Simulation summary

According to CCSD(T)//ωB97X-D3(BJ), the gas-phase dissociative ionization e⁻ + ZnH(SH) → ZnH + SH⁺ + 2 e⁻ (remark: not checked against measurements) has a thermochemical threshold E_th(0 K) of 14.09 eV. According to PBEsol on r2SCAN+rVV10 geometries, an unsupported 2-cation-layer HfO2 (111) slab cleaved from the monoclinic P21/c phase (with 4 H2O taken up on each face per 49 Å² cell) (remark: the same calculation in r2SCAN+rVV10 missed its lab check) has a surface formation energy (mean of both faces, relative to the crystal and free H2O at 0 K) of -0.25 J/m² and a mean H2O uptake energy per molecule, relative to the adsorbate-free film (negative if downhill) of -1.226 eV. According to r2SCAN+rVV10, the reaction NH3(g) → NH2* + H* (dissociative adsorption; NH2 goes to the Ga adatom and H to the N rest atom) at an adatom and the nearest rest atom (bare Ga and bare N) on GaN(000-1)-(2×2)-Ga_ad, clean surface (1.05 nm² cell) has a zero-point correction to E_a from the adsorbed state of -0.14 eV, a change in the transition-state energy on including ZPE, versus separated reactants of -0.01 eV, a zero-point vibrational contribution to ΔE_ads in the pre-reaction state of 0.13 eV and a ZPE(product) − ZPE(separated reactants) of 0.08 eV. At the PBE0-D3(BJ)//ωB97X-D3(BJ) level, the gas-phase EI fragmentation Ni(O)H + e⁻ → [NiO]⁺ + H + 2e⁻ (remark: not checked against measurements; a ground state's spin is unsure) shows a thermochemical threshold E_th(0 K) of 11.18 eV. According to optB88-vdW//rev-vdW-DF2, Ru(10-15) slab with a HCOO adsorbate layer (1.35 nm² cell) has an adlayer energy of formation normalized per adsorbate, 0.7 adsorbates per nm², reference gases H2O, CH4 and H2 of -0.08 eV, an adlayer energy of formation normalized per adsorbate, 3.0 adsorbates per nm², reference gases H2O, CH4 and H2 of 0.03 eV, an adlayer energy of formation normalized per adsorbate, 4.4 adsorbates per nm², reference gases H2O, CH4 and H2 of 0.12 eV, an adlayer energy of formation normalized per adsorbate, 5.9 adsorbates per nm², reference gases H2O, CH4 and H2 of 0.21 eV, an adlayer energy of formation normalized per adsorbate, 6.6 adsorbates per nm², reference gases H2O, CH4 and H2 of 0.36 eV and an adlayer energy of formation normalized per adsorbate, 7.4 adsorbates per nm², reference gases H2O, CH4 and H2 of 0.49 eV. According to hybrid DFT (HSE06), an O vacancy near the interface of a Hf0.5Zr0.5O2 and SiO2 bilayer on Si(001), Hf0.5Zr0.5O2 outermost (2.6 Å into the amorphous SiO2 from interface 3, the second interface of SiO2 with Hf0.5Zr0.5O2, at a site bonded to 1 Hf + 1 Si) (remark: one site in one model; this method missed its lab check) has a vertical trap level E_T − E_V(Si) for charge +1 → 0 of 1.56 eV, an E(q = 0, geometry of q = +1) − E(q = 0, relaxed geometry) of 1.23 eV and a mass-weighted displacement ΔQ between charge states +1 and 0 of 7.6 amu^½ Å. At the HISS level, a complex of gallium on a lattice site and carbon in an interstitial position (Ga_Si–C_i) in Si (silicon) (net spin 0 μB at charge +1 and 1 μB at charge 0, in a metastable form at charge +1) (remark: one charge would lose its carrier to a band; such values missed their lab check) shows an E(q = +1, R_eq of q = 0) − E(q = +1, R_eq of q = +1) of 0.06 eV, a mean number of phonons emitted (Huang–Rhys factor) on relaxing in charge state +1 from the charge 0 geometry of 2.3, an accepting-mode phonon energy ħΩ for charge state +1, along the +1/0 configuration coordinate of 27 meV, an E(q = 0, R_eq of q = +1) − E(q = 0, R_eq of q = 0) of 0.07 eV, a mean number of phonons emitted (Huang–Rhys factor) on relaxing in charge state 0 from the charge +1 geometry of 2.3 and an accepting-mode phonon energy ħΩ for charge state 0, along the +1/0 configuration coordinate of 28 meV. At the rev-vdW-DF2 level, hexagonal Rh2Al5 [P63/mmc, no. 194] (remark: not checked against measurements) shows a Gibbs free energy of formation at 200 °C (harmonic approximation) of -0.715 eV per atom, a Gibbs free energy of formation at 300 °C (harmonic approximation) of -0.712 eV per atom and a Gibbs free energy of formation at 400 °C (harmonic approximation) of -0.709 eV per atom. According to a collision-limit estimate on PBE0-D3(BJ), the gas-phase reaction GeCl3(OMe) → GeCl2(OMe) + Cl (remark: not checked against measurements) has a log10(k∞,max/s⁻¹) at 200 °C of -23.5, a log10(k∞,max/s⁻¹) at 300 °C of -16.3 and a log10(k∞,max/s⁻¹) at 400 °C of -11.3. At the harmonic transition-state theory on RPBE//rev-vdW-DF2 level, the reaction SiI3CH3* → SiI2CH3* + I* on Si-terminated tetragonal MoSi2(112) (remark: the reactant is unbound in this method, so this means little) shows a lg(k_fwd/s⁻¹) at 200 °C of 9.7, a lg(k_fwd/s⁻¹) at 300 °C of 10.4 and a lg(k_fwd/s⁻¹) at 400 °C of 10.8. According to r2SCAN+rVV10, a Pbcn SnO2 (001) slab model (α-PbO2 prototype, 5 cation layers, no substrate) (indexed on a 4.7 × 5.7 × 5.2 Å cell, bare) (remark: this method missed its lab check) has a cation interlayer relaxation Δd_1,2 vs. bulk (counted from the surface inward, top and bottom averaged) of 0.6 % and a cation interlayer relaxation Δd_2,3 vs. bulk (counted from the surface inward, top and bottom averaged) of 1.4 %. At the RPBE at r2SCAN's lattice level, interstitial H in monoclinic ZrO2 [P21/c] (charge +1, C1 symmetry, local vibrational mode: the 2nd highest of 2, a bend or wag of H across its bond to O) shows a mode frequency (harmonic) of 892 cm-1. At the r2SCAN+rVV10 level, a neutral Ge atom on Si's site in 4H-SiC(000-1) with an adlayer of H (0.98 nm² cell) (remark: its k-points omit Γ, so the gap may be too wide) shows a highest occupied level of the slab (with Ge in the sixth atomic layer, relative to vacuum) of -4.12 eV and a lowest unoccupied level of the slab (with Ge in the sixth atomic layer, relative to vacuum) of -0.97 eV. According to DD-RSH-CAM, tungsten in an interstitial position (W_i) in monoclinic ScAl7N8 [Cm, no. 8] (an ordered alloy) has a distance between W and its nearest neighbor N in the +6 charge state of 1.81 Å, a distance between W and its nearest neighbor N in the +5 charge state of 1.83 Å, a distance between W and its nearest neighbor N in the +4 charge state of 2.00 Å, a distance between W and its nearest neighbor N in the +3 charge state of 2.12 Å, a distance between W and its nearest neighbor N in the +2 charge state of 2.15 Å and a distance between W and its nearest neighbor N in the +1 charge state of 2.27 Å. At the ωB97M-V//ωB97X-D3(BJ) level, gaseous BFCl (name: chlorofluoroboron) shows an E(cation, optimized) − E(cation, neutral geometry) of -1.66 eV and an anion relaxation energy (E_relaxed − E_neutral geometry) of -0.60 eV. According to r2SCAN with semicore states, an O atom (bonded to 1 In and 3 Zn at 1.93 to 2.18 Å) (the higher in coupling of 2 such) in amorphous oxide of In and Zn in the atomic ratio 1:1 (defect-free, quenched sample 2) (remark: such values missed their lab check; a learned potential made the glass; the sign means little, as η is near 1) has an oxygen-17 quadrupolar coupling C_Q of -1.96 MHz. According to r2SCAN-D4//ωB97X-D3(BJ), the gas-phase ion-pair formation e⁻ + GaMe3(CO) → GaMe2(CO)⁺ + CH3⁻ + e⁻ (remark: not checked against measurements) has a thermochemical threshold E_th(0 K) of 8.85 eV. According to LAK + Landauer transport, interstitial B at the (101)[010] symmetric tilt grain boundary in θ-CuAl2 (4.34 solute atoms per nm²) (remark: the same calculation in r2SCAN missed its lab check on pure metals' clean boundaries; a lower structure of the clean boundary exists; the solute changed the boundary's structure; may not be converged) has a ΔRA relative to the clean boundary of 0.281 fΩ m², a specific resistance of 0.957 fΩ m², a mean probability of electron backscattering at the interface of 47.8 % and a conductance per area from the Landauer formula of 0.4993 ×10¹⁵ S/m². According to HSE06+rVV10 on r2SCAN+rVV10 geometries, free-standing pristine monolayer 1H-MoS2, at 6% biaxial tension has a highest occupied molecular orbital (HOMO) energy with respect to vacuum of -6.12 eV and an ε_LUMO relative to E_vac of -5.25 eV. At the r2SCAN+rVV10 level, the reaction O-H* + Ru(EtCp)2 → O-Ru(EtCp)* + EtCpH (Ru(EtCp)2 = bis(ethylcyclopentadienyl)ruthenium) at a full inhibitor layer of (tert-butyl)(dimethylamino)dimethylsilane (bound by SiMe2(tBu)(NMe2) + H* → SiC6H15* + C2H7N; 0.7 per nm²) on methylated amorphous SiO2 with 2.8 Si-CH3/nm² and 1.4 OH/nm² (model of SiOCH) (1.45 nm² cell) (remark: not checked against measurements; one patch of a glass that a learned potential made; the slab may have a lower form) shows a transition-state energy referenced to the reactants at infinite separation of 1.81 eV, an energy barrier with respect to the adsorbed state of 2.62 eV, a ΔE_TS = E_TS(with inhibitor) − E_TS(without inhibitor), best site on each surface of 0.62 eV, a reaction energy to the adsorbed products, relative to the separated reactants of 1.00 eV and a ΔE, separated reactants → separated products of 2.48 eV. At the PBE0-D3(BJ) level, gaseous Ni(dmamp)2 (dmamp: 1-dimethylamino-2-methyl-2-propoxo) (remark: a ground state's spin is unsure) shows an interatomic distance between the central nickel atom and the oxygen atom of the ligand of 1.832 Å, an interatomic distance between the central nickel atom and the nitrogen atom of the ligand of 1.949 Å, an intrinsic atomic orbital charge on the central Ni of 0.95 e and a QTAIM charge on the central Ni of 1.00 e. According to RPBE//rev-vdW-DF2, AlHF* → AlF* + H* on the Al-terminated Al3Ti(110) surface (remark: this method puts whole depositions too far uphill) has a ΔE_rxn (species adsorbed separately) of 0.13 eV. According to r2SCAN+rVV10, the etch step *AlCl2 + *Cl → AlCl3(g) (the Al is an adatom, and takes Cl from the terrace) on Cl-covered RuAl(110) (1.0 Cl/nm² on the terrace) (1.00 nm² cell) (remark: r2SCAN+rVV10's magnetism here may be an artefact) has a zero-point energy correction to the barrier height of -0.01 eV and a zero-point correction to the reaction energy to the separated products of -0.02 eV. At the DFT (r2SCAN) level, a Ga atom (bonded to 4 O and 1 H; to 4 O without the defect; 1.86 Å from the defect) at interstitial H (charge -1; as H on metal; nearest metals Ga at 1.5 Å, Ga at 1.9 Å, Ga at 2.9 Å, Ga at 3.2 Å and Ga at 3.3 Å) in amorphous form of Ga2O3 (remark: not checked against measurements; a learned potential made the glass; usually not the lowest form at this charge; without the cell's charged background, about 0.2 eV higher per unit of positive charge; with the core hole its sign may differ) shows a ΔE_B(Ga 1s, initial state) with respect to the pristine-film Ga average of -0.13 eV and a change in the atom's initial-state Ga 1s binding energy on introducing the defect of -0.06 eV. At the rev-vdW-DF2 level, SiI2N(CH3)2 adsorbed on C54-TiSi2(111) with Si termination shows a shortest N–Si bond length between adsorbate and surface of 1.99 Å, a shortest Si–Ti bond length between adsorbate and surface of 2.55 Å, a shortest bond from adsorbate Si to surface Si of 2.77 Å, a d(C–N) in the adsorbate of 1.48 Å, a d(N–Si) in the adsorbate of 1.94 Å and a r_max(Si–I), adsorbate-internal bonds of 2.56 Å. According to r2SCAN+rVV10, the BCl3 adsorption complex on fully NH-terminated TiN(111), the NH sitting in the following N layer positions (coverage 1.08 per nm², intact) (remark: an idealized termination) has an energy cost of deforming the surface to its adsorbed geometry of 1.57 eV, a molecular deformation energy on adsorption of 2.52 eV, an E_int between the deformed adsorbate and surface of -5.11 eV, a nonlocal dispersion contribution to the adsorption energy of -0.41 eV, a change in zero-point vibrational energy on adsorption of 0.02 eV and a highest normal-mode wavenumber of the adsorbate in the harmonic approximation of 852 cm-1. According to r2SCAN + Boltzmann transport with a constant relaxation time, hexagonal Y3Ni7B2 [P63/mmc, no. 194] (r2SCAN structure) (remark: this method missed its lab check on Hall coefficients for a constant mean free path) has a low-field Hall coefficient R_0 for H ∥ a at T = 295 K of -4.11 ×10⁻¹⁰ m³/C, a weak-field ordinary Hall constant at 295 K for a c-axis field (positive if hole-like) of -2.90 ×10⁻¹⁰ m³/C and a direction-averaged ordinary low-field Hall coefficient R_H at 295 K (negative for electrons) of -3.70 ×10⁻¹⁰ m³/C. At the ωB97X-D3(BJ) level, the ligand redistribution MoO2Br2(g) + Al(CH3)3(g) → MoO2(CH3)Br(g) + Al(CH3)2Br(g) shows a length of the new molybdenum–carbon bond in the first reaction product of 2.09 Å, a Mo-C Mayer BO (bond formed, product 1) of 1.07, a charge on Mo in the first product from Hirshfeld population analysis of 0.86 e, an Al-Br distance (new bond, second product) of 2.27 Å, a Mayer bond index for the Al-Br bond formed in the second product of 1.12 and a Hirshfeld atomic charge of Al in the second reaction product of 0.55 e. At the r2SCAN+rVV10 level, the reaction Cl* + H* → HCl(g) (recombinative desorption) at two neighbouring top atoms (Si-Cl and Ge-H) on H-terminated Si(111) except at the reaction site (1.15 nm² cell) (remark: this method missed its lab check on barriers; a state with two lone dangling bonds may have a lower, spin-polarized form; the saddle may be that of another motion) shows an activation energy of 2.70 eV, a reverse activation energy from the adsorbed products of 0.03 eV and a ΔE‡_overall, largest rise from any state to a subsequent one, desorption step included of 2.93 eV. At the DFT (r2SCAN) level, regular network O atom close to the interface in model 2 of amorphous SiO2 on amorphous InGaZnO4 (2.1 Å into the amorphous InGaZnO4 from interface 2, total charge +1, reaction: O-H → H on another O, sought towards the channel's middle) (remark: one path at one site in one model; an end point may not be fully relaxed; the reactants have a lower arrangement; only H's modes are counted; not checked against measurements) shows a ZPE correction to E_a,fwd with ordinary hydrogen (protium) of -0.141 eV, a change in forward barrier height due to zero-point energy, deuterated of -0.100 eV, a ZPE(transition state) − ZPE(final state) for hydrogen of -0.107 eV, a ΔZPE‡_rev (D) of -0.075 eV, a reaction-energy shift from zero-point motion for ¹H of -0.035 eV and a ZPE(final state) − ZPE(initial state), D isotope of -0.024 eV. At the a collision-limit estimate on CCSD(T)//PBE0-D3(BJ) level, the gas-phase reaction GeH2(NHMe2) → GeH2 + HNMe2 (remark: not checked against measurements) shows a log10(k∞,max/s⁻¹) at 200 °C of 4.6, a log10(k∞,max/s⁻¹) at 300 °C of 6.9 and a log10(k∞,max/s⁻¹) at 400 °C of 8.4. At the transition-state theory on ωB97M-V//r2SCAN+rVV10 level, the reaction [C2F3O2]* + MoO2Cl2 → Cl* + [C2F3O2]MoO2Cl* at a full inhibitor layer of CF3COOH (bound by CF3COOH + OH* → C2O2F3* + H2O; 3.6 per nm²), less one molecule per cell, on amorphous Al2O3 with 7.2 OH per 100 Å² of surface (1.11 nm² cell, gas at 10 Pa) (remark: not checked against measurements; one patch of a glass that a learned potential made; the slab has a lower form; with estimated vibrations) shows a log10(k/s⁻¹) from the adsorbed state at 400 °C of 1.6.